monoclinic KGeH3 (P21/m, #11) / PBEsol / static dielectric constant ε0 7.6